Simulation summary

At the r2SCAN level, triclinic OsSi4P4 (P1, no. 1) (remark: without LO-TO splitting) shows a highest Γ-point phonon frequency of 530 1/cm.
At the HSE06 level, CsRb3Br3I (Amm2) (remark: doubtful: it includes the strain energy of another functional's geometry) shows a mixing energy relative to Rb4Br3I and Cs4Br3I in the Cmmm structure of 5.501 meV per atom.
According to PBEsol+SOC, tetragonal Mn2Sc3Mg (P4/mmm, no. 123) has a magnetic moment of 0.50 μ_B/atom.
According to vdW-DF, rhombohedral ZrGe4SiN8 (R3m, no. 160) has a calculated band gap of 1.39 eV.